DFT results

According to r²SCAN, a neutral Te vacancy (site 2 of 3) in Zn8SSe4Te3 (Pm) (32-atom cell) has an average nearest-neighbor outward relaxation at the defect site of -0.112 Å and a max. displacement of host atoms of 0.809 Å.
According to DD-r2SCANH, the point defect O_i (q = 0) in SrSbAsO6 (P312) (simulation box of 27 atoms) has a calculated largest spacing between adjacent energy levels near the Fermi level of 6.016 eV and a calculated HOMO-LUMO gap of 6.016 eV.
According to TASK, BaSrAu4 (11-20) (P6/mmm) (7.1 Å thick layer) (remark: doubtful) has a workfunction of 2.52 eV.
At the PBEsol level, Hf8NbC6 (C2/m) shows an average nearest-neighbor distance around Hf (CN = 3) of 2.245 Å and an average nearest-neighbor distance around Nb (CN = 3) of 2.294 Å.
According to HISS, the point defect Cl_O in Sc2AsO (R-3m) (doped with 14.3% chlorine) has a density of states within about 0.4 eV of the Fermi energy of 0.276 states/eV per atom.
According to MS-B86bl, the point defect Rb_Ba (6-fold site) in Ba2Ca2PBiO (I4mm) (substituted fraction x = 1/10) (remark: doubtful: it includes the strain energy of another functional's geometry) has a substitutional energy of 1.85 eV.
According to PBEsol, Mg3Y3Pt2Al (10-10) (P-62m) (12.9 Å thick layer) has a specific surface energy of 1.28 J/m².
According to r²SCAN, Hf3NbCN2 (I4mm) has a volume of 13.2 Å³ per atom.
At the r2SCAN+D3(BJ) level, the point defect V_Cd (q = 0) (site 1 of 2) in Cd2SnGeAs4 (I-4) (32-atom supercell, elemental reference states) (remark: doubtful: it includes the strain energy of another functional's geometry) shows an E_form of 2.45 eV.
At the PBEsol level, DyCoGa5 (P4/mmm) shows an a-axis lattice constant of 4.144 Å and a lattice parameter c of 6.698 Å. As measured, DyCoGa5 (P4/mmm) has a = 4.216, c = 6.802 Å (HoCoGa5 type).
According to PBEsol, Ca2IrRh3 (R-3m) has a density of states within about 0.4 eV of the Fermi energy of 1.056 states/eV per atom.
According to HSEsol, a slab cut parallel to the (110) plane of Fe4PtNi (ca. 8 Å thick, in the ordered crystal's own setting, outermost Fe sites occupied by Ru) (remark: doubtful) has a workfunction of 5.25 eV.
According to mBEEF, Au4Ag5 (I4/mmm) (remark: doubtful: it includes the strain energy of another functional's geometry) has a formation energy per atom of -0.06 eV atom⁻¹.
At the HSE06 level, MnAgAl2 (110) (P4/mmm) (3.9 Å thick layer) (remark: doubtful: it includes the strain energy of another functional's geometry) shows a specific surface energy of 1.13 J/m².
At the r²SCAN level, LaAuS2 (Pbcm) shows an a-axis lattice constant of 6.344 Å, a unit-cell parameter b of 7.392 Å and a lattice parameter c of 7.867 Å.
According to SevenNet-0 (machine-learned potential), SrSn2Se3 (10-10) (P-3m1) (3.7 Å thick layer) has a specific surface energy of 0.31 J/m².
At the r²SCAN level, the point defect O_N (next to 2 Al, 1 Ga and 1 In) in InGaAl3N5 (Cm) (substituted fraction x = 1/15) shows a substitutional energy of -1.02 eV.
According to LDA, ScPtAu (I4mm) has a density of states within about 0.4 eV of the Fermi energy of 0.478 states/eV per atom.
According to PBEsol, a neutral Sc vacancy (site 3 of 3) in Y2Sc3InN6 (Pmm2) (24-atom cell) (remark: doubtful: the moment doesn't fit the electron count, so bands are partly filled on this k-mesh) has a calculated largest spacing between adjacent energy levels near the Fermi level of 0.921 eV and a calculated HOMO-LUMO gap of 0.000 eV.
According to PET-OMat-S (machine-learned potential), the point defect Si_Al (q = 0) in Fe5Al2Si (Fmmm) (32-atom supercell, elemental reference states) has an E_form of -0.41 eV.
According to HSE06, Au5Cu2 (001) (C2/c) (7.3 Å thick layer) (remark: doubtful: it includes the strain energy of another functional's geometry) has a specific surface energy of 1.01 J/m².
At the PBEsol level, lithium metatitanate (C2/c) shows a calculated largest spacing between adjacent energy levels near the Fermi level of 2.457 eV and a calculated HOMO-LUMO gap of 2.457 eV.
At the HISS level, a neutral Al vacancy (13-fold site) in Rh3Al4 (R-3m) (28-atom cell) shows a density of states within about 0.4 eV of the Fermi energy of 0.351 states/eV per atom.
According to HSE06, a slab cut parallel to the (100) plane of LaNiCuSi2 (ca. 8 Å thick, in the ordered crystal's own setting, outermost Cu sites occupied by Au) has a calculated energy gap of 0.00 eV.
According to B3PW91, BaCoP2O7 (P-1) has a calculated largest spacing between adjacent energy levels near the Fermi level of 4.760 eV, a calculated HOMO-LUMO gap of 4.760 eV and a maximum spin magnetic moment on a single atom of 2.726 μ_B.
At the r²SCAN level, CsRbY2Se4 (11-20) (P-6m2) (4.2 Å thick layer) shows a VBM depth below vacuum of 5.24 eV.
At the r²SCAN level, the (100) surface of YbFe2Ge2 (I4/mmm) (3.9 Å film) (remark: 4f moments left out) shows a net magnetic moment μ of 0.84 μB/atom.
According to vdW-DF2, TaSnS2Se2 (P-1) has a density of states within about 0.4 eV of the Fermi energy of 0.337 states/eV per atom.
At the r²SCAN level, Hf8Si (I4/mmm) shows a calculated energy gap of 0.00 eV.
According to WC, Y2PdGa (Fm-3m) has a density of states within about 0.4 eV of the Fermi energy of 0.677 states/eV per atom.
At the r2SCANh+SOC level, MgHgZn2SeS3 (Cm) shows a volume of 22.5 Å³ per atom.
According to r²SCAN, the point defect Hg_In (site 3 of 4) in In4Ga2AlP7 (R3m) (substituted fraction x = 1/12) has a substitutional energy of 1.76 eV.